Computed values

- C16H17NO4S2 (space group P-1): r2SCAN with spin–orbit coupling Eg (r2SCAN+SOC) 2.37 eV
- Rb2BaCu2H6 (space group C2/m): r2SCAN with spin–orbit coupling Eg (r2SCAN+SOC) 1.19 eV
- LaCuO3 (space group Ama2): r2SCAN with spin–orbit coupling Eg (r2SCAN+SOC) 1.23 eV
- RbK2NpO5 (space group Immm): r2SCAN with spin–orbit coupling Eg (r2SCAN+SOC) 0.97 eV
- Rb2ZrS4 (space group Pbca): r2SCAN with spin–orbit coupling Eg (r2SCAN+SOC) 2.26 eV
- C8H13NO6 (space group P21): r2SCAN with spin–orbit coupling Eg (r2SCAN+SOC) 2.98 eV
- Cs2TiSnO4 (space group Pmmn): r2SCAN with spin–orbit coupling Eg (r2SCAN+SOC) 3.16 eV
- SrAu2F8 (space group I-4): r2SCAN with spin–orbit coupling Eg (r2SCAN+SOC) 2.83 eV
- Rb2HfBr2F4 (space group I4/mmm): r2SCAN with spin–orbit coupling Eg (r2SCAN+SOC) 5.67 eV
- Sr2CuTaO6 (space group C2/m): r2SCAN with spin–orbit coupling Eg (r2SCAN+SOC) 0.53 eV
- C15H12S4 (space group P21212): r2SCAN with spin–orbit coupling Eg (r2SCAN+SOC) 1.77 eV
- Rb2NaTl3Cl6 (space group C2/m): r2SCAN with spin–orbit coupling Eg (r2SCAN+SOC) 3.76 eV
- NaMgScBr6 (space group P-31c): r2SCAN with spin–orbit coupling Eg (r2SCAN+SOC) 3.44 eV
- BiGaO3 (space group P21/c): r2SCAN with spin–orbit coupling Eg (r2SCAN+SOC) 3.34 eV
- LiVIrGa (space group F-43m): r2SCAN with spin–orbit coupling Eg (r2SCAN+SOC) 0.30 eV
- (P3N5H5Cl4)(P2O2NCl4) (space group P-1): r2SCAN with spin–orbit coupling Eg (r2SCAN+SOC) 4.49 eV
- Ga4SnSb2Se (space group I-42m): r2SCAN with spin–orbit coupling Eg (r2SCAN+SOC) 0.23 eV
- LiTl4F5 (space group I4/m): r2SCAN with spin–orbit coupling Eg (r2SCAN+SOC) 2.73 eV
- KIn(CO3)2 (space group R-3): r2SCAN with spin–orbit coupling Eg (r2SCAN+SOC) 4.16 eV
- Sn5O2(PO4)2 (space group P-1): r2SCAN with spin–orbit coupling Eg (r2SCAN+SOC) 3.01 eV
- K3NaP2O7 (space group C2221): r2SCAN with spin–orbit coupling Eg (r2SCAN+SOC) 5.32 eV
- LuCl3 (space group R-3): r2SCAN with spin–orbit coupling Eg (r2SCAN+SOC) 5.32 eV
- C13H9BF2N2O (space group Cc): r2SCAN with spin–orbit coupling Eg (r2SCAN+SOC) 1.85 eV
- C32H28N10O4S2 (space group P-1): r2SCAN with spin–orbit coupling Eg (r2SCAN+SOC) 2.07 eV